Calculations on AuScSTe (R3m, #160) with AM05 yield a computed E_g of 0.00 eV.
Calculations on ordered Hf0.25Zr0.25Ti0.5O2 (P-4m2, #115) with DFT (r2SCAN) yield a computed E_g of 2.73 eV.